Calculated properties

Crystal, Symmetry, Theory, a-axis lattice constant [angstrom], Length of lattice vector b [angstrom], Unit cell dimension c [angstrom]
NaTiMn2F10, No. 43, PBE+U, 13.86, 15.91, 7.618